First-principles data

According to DD-PBE0, interstitial O in amorphous InGaZnO4 (at a site where it rests at charge 0 as a peroxide ion, with O bonded to Ga at 1.94 Å, In at 2.21 Å, and O bonded to In at 2.10 Å, Zn at 2.17 Å) (remark: a learned potential made the glass; not checked against measurements, and a related check on crystals missed; a single hole may be bound too weakly; one site in one model) has a transition level ε(-/0) measured down from the CBM of 1.26 eV, a transition level ε(2-/-) measured down from the CBM of 2.06 eV, a transition level ε(-/0) measured from the VBM of 2.07 eV and a transition level ε(2-/-) measured from the VBM of 1.27 eV.